| Crystal | Case | Theory | Remark | Result |
|---|---|---|---|---|
| a-Al<sub>2</sub>O<sub>3</sub> with an OH site density of 7.2 sites/nm² | reaction MoCl5 → MoCl4* + Cl* at a full inhibitor layer of 1,2,4-triazole (bound by triazole + OH* → C2H2N3* + H2O; 2.7 per nm²), 1.11 nm² cell | r²SCAN+rVV10 | not checked against measurements; from a constrained structure, not a true saddle; one patch of a glass that a learned potential made; the slab has a lower form; the top may be a constrained point on the way into the layer | transition-state energy (relative to the separated reactants) -0.74 eV; activation barrier (from the adsorbed state) 0.97 eV; shift of the transition-state energy by the inhibitor (inhibited less uninhibited surface, each at its best site) 1.02 eV |
| Si(100)(2×1) with 0.5 ML OH and 0.5 ML H paired on each dimer, with OH confined to one side of the row | surface Si atom (bonded to O and 2 Si, and to N of the adsorbate; 1.4 Å below the adsorbate-free surface's top heavy atom) beside reacted Sn(NMe2)4 (split into C6H19N3Sn (with H from the slab, on Si) and C2H6N (on Si)), coverage 0.85 per nm² | r²SCAN+rVV10 | other products may be lower | bond length Si-O 1.66 Å; shortest bond length Si-Si 2.36 Å; longest bond length Si-Si 2.37 Å; bond length Si-N (to the adsorbate) 1.75 Å |
| hydroxylated wurtzite ZnO(0001), with 5.6 bridging OH per nm² | reaction O-ZnEt* + O3 → O-Zn(OOOEt)* (oxidant's insertion; following O-H* + ZnEt2 → O-ZnEt* + C2H6; the grafted Zn is bonded to one O and one OH of the surface), 1.08 nm² cell | r²SCAN+rVV10 | not checked against measurements; the polar slab has an unscreened field | reaction energy (from the separated reactants to the product) -3.17 eV |
| NbH3Cp2 adsorbed on Si-terminated NbSi2(10-12) precovered with 4.9 I per nm² | 2.05 nm² cell | RPBE//rev-vdW-DF2 | the same calculation in rev-vdW-DF2 missed its lab check on clean surfaces; the surface itself rearranges | adsorption energy (negative if bound) 0.47 eV; change in adsorption energy from the clean surface (positive if weaker) 0.62 eV |
| gaseous LaCp3 | name: tris(cyclopentadienyl)lanthanum | ωB97M-V//ωB97X-D3(BJ) | - | La 5d share of the extra electron's orbital in the relaxed anion 68 %; La 6s share of the extra electron's orbital in the relaxed anion 16 %; C 2p share of the extra electron's orbital in the relaxed anion 12 %; root-mean-square radius of the extra electron's orbital in the relaxed anion 2.6 Å |
| AlMe3 adsorbed on GaN(0001), with three F for every four top Ga atoms | coverage 0.95 per nm², intact | RPBE-D3//r²SCAN+rVV10 | not checked against measurements; the slab has an unscreened polarization field; at best metastable, as a reacted form is lower in r2SCAN+rVV10; a bond of the surface opens | adsorption energy (against half a free Al2Me6 molecule) -2.53 eV |
| gas-phase dissociative ionization e⁻ + HfCl3(OMe) → HfCl3 + OCH3⁺ (rearranged) + 2 e⁻ | - | B2GP-PLYP-D3(BJ)//ωB97X-D3(BJ) | not checked against measurements | thermochemical threshold energy at 0 K 12.65 eV |
| amorphous In-Zn oxide (In:Zn = 1:1) | O atom (bonded to 3 In and 1 Zn at 1.98 to 2.24 Å), defect-free, quenched sample 1 | r²SCAN with semicore states | such values missed their lab check; a learned potential made the glass; the sign means little, as η is near 1 | quadrupole coupling C_Q of ¹⁷O -2.09 MHz |